1. Ag3Ca4In [Pmm2]: DFT (r2SCAN) formation energy from the elements -0.35 eV/atom